First-principles data

formula; symmetry; functional; lowest ω_opt(Γ) (< 0 if imaginary) [cm^-1]
Ga5N4As; I-4m2; PET-MAD-S 1.6 (machine-learned potential); 70.33